Computed values

Hf2N2S (01-11) (P-3m1) with a thorium mononitride (100) (Fm-3m) overlayer; r2SCAN+rVV10 (remark: this method failed a lab check: work of separation); work of separation (WoS) 1.76 J/m^2
In3AlN4 (space group Cm); an estimate of the branch point (r2SCAN); branch-point energy EBP above the valence-band edge 1.45 eV
P21/c XeF3(010) on P-3m1 HfS2(0001); r2SCAN+rVV10 with HSE06 band edges; VBO (film relative to the substrate) -2.14 eV; CBO (film relative to the substrate) 0.241 eV
a-ZrO2 covered by InTi; r2SCAN with HSE06 band edges (remark: a learned potential made the glass; doubtful); Schottky barrier Φp 4.15 eV
strontium bismuth tantalate (100) (Cmc21)/CZTS (100) (I-4), coincidence cell 2; r2SCAN+rVV10 with HSE06 band edges; VBO (film relative to the substrate) -2.34 eV; CBO (film relative to the substrate) 0.0619 eV
nickel(II) sulfide (10-11) (R3m) with an indium (101) (I4/mmm) overlayer; r2SCAN+rVV10; minimum atom–atom distance between film and substrate 2.58 Å
Fm-3m Rh(100) on P21/m HfTe3(001), fit 2; r2SCAN+rVV10; work of separation (WoS) 2.02 J/m^2; minimum atom–atom distance between film and substrate 2.54 Å; work function difference (film minus the substrate) 0.314 eV
Th2Tl (space group I4/mcm); the RPA on formation and cohesion (on r2SCAN's orbitals); random-phase-approximation (RPA) formation energy -0.23 eV atom⁻¹
gallium nitride–a-Zr0.9Si0.1O2 interface; r2SCAN with hybrid band edges (remark: a learned potential made the glass; this method failed a lab check: barrier for electrons); CBO (insulator relative to the semiconductor) 1.38 eV
BaIrGa6(113) (space group P4/mmm); DFT-r2SCAN; surface energy per unit area 0.98 J/m^2
sodium nitrate (0001) (R-3c) with a gallium selenide (0001) (P-6m2) overlayer; r2SCAN+rVV10; work of separation (WoS) 0.142 J/m^2; minimum atom–atom distance between film and substrate 3.24 Å; potential step due to the interface dipole 0.155 eV
BiGaO3 (001) (Pcca) with a dinickel silicide (001) (Pnma) overlayer; r2SCAN+rVV10; minimum atom–atom distance between film and substrate 1.66 Å; potential step due to the interface dipole 0.677 eV
bilayer with WTeSe on top of platinum disulfide; r2SCAN+rVV10; Eb 16.1 meV/Å^2; vertical distance between the layers 3.41 Å; interface dipole barrier -0.0599 eV
bilayer with antimony telluride on top of tin monosulfide; r2SCAN+rVV10 with HSE06 band edges (remark: this method failed a lab check: barrier for holes); VBO (bottom layer relative to the top layer) -0.00408 eV
boron nitride (0001) (P63/mmc)/gallium phosphate (0001) (P3121); r2SCAN+rVV10 with HSE06 band edges; VBO (film relative to the substrate) 2.42 eV; CBO (film relative to the substrate) 1.22 eV
nickel antimonide (10-10) (P63/mmc) with a tungsten (110) (Im-3m) overlayer, coincidence cell 2; r2SCAN+rVV10; work of separation (WoS) 2.94 J/m^2; minimum atom–atom distance between film and substrate 2.50 Å; work function difference (film minus the substrate) 0.390 eV